Computed values

At the r2SCAN meta-GGA level, Mo3Sb2V3 (R32) shows a density of states within about 0.4 eV of the Fermi energy of 0.610 states/eV per atom.

At the r2SCAN meta-GGA level, a Si atom occupying a Ge lattice site (site 2 of 4) in CuGe4La2Ni (C2) (1/16 substitution) shows a density of states within about 0.4 eV of the Fermi energy of 0.335 states/eV per atom.

According to r2SCAN meta-GGA, an Ag atom occupying a Mg lattice site in BiMg2Pd (P4/mmm) (1/16 substitution) has a density of states within about 0.4 eV of the Fermi energy of 0.326 states/eV per atom.

According to HISS, a Mo atom occupying a Hf lattice site in ordered Hf0.5Zr0.5V2 (F-43m) (1/4 substitution) has a density of states within about 0.4 eV of the Fermi energy of 1.380 states/eV per atom.

At the DFT-LDA level, AuIn2 (Fm-3m) shows a density of states within about 0.4 eV of the Fermi energy of 0.322 states/eV per atom.

At the DFT-LDA level, AsGe2La6Te3 (P-1) shows a density of states within about 0.4 eV of the Fermi energy of 0.282 states/eV per atom.

At the mBEEF level, B33 HfPt (Cmcm) shows a density of states within about 0.4 eV of the Fermi energy of 0.462 states/eV per atom.

According to r2SCAN meta-GGA, a Nb atom occupying a Ti lattice site (site 4 of 8) in Al2C3N3Ti8 (P3m1) (with 12.5% niobium) has a density of states within about 0.4 eV of the Fermi energy of 0.355 states/eV per atom.

At the DFT (PBEsol) level, a Cr atom occupying a Mn lattice site in full-Heusler Co2GaMn (1/8 substitution) shows a density of states within about 0.4 eV of the Fermi energy of 0.733 states/eV per atom, a spin polarization P close to the Fermi level of 63.36 %, a cell spin magnetic moment of 31.5 μB and a highest spin magnetic moment among all atomic sites of 2.682 μB.

According to DFT (PBEsol), Co2Cu5Pt2 (Imm2) has a density of states within about 0.4 eV of the Fermi energy of 0.828 states/eV per atom, a spin polarization P close to the Fermi level of -59.85 %, a highest spin magnetic moment among all atomic sites of 1.741 μB and a mixing energy relative to Co4Cu5 and Pt4Cu5 in the I4/mmm structure of -28.41 meV/atom.

According to HSE06+D3(BJ), neutral S on the W site (site 1 of 2) in MoS8TaW2 (P1) (24 atoms per supercell) has a density of states within about 0.4 eV of the Fermi energy of 0.106 states/eV per atom.

At the r²SCAN+rVV10 level, neutral Co on the W site in CoPtW2 (I4/mmm) (36 atoms per supercell) shows a density of states within about 0.4 eV of the Fermi energy of 0.621 states/eV per atom, a spin polarization P close to the Fermi level of 15.78 %, a cell spin magnetic moment of 9.172 μB and a highest spin magnetic moment among all atomic sites of 1.823 μB.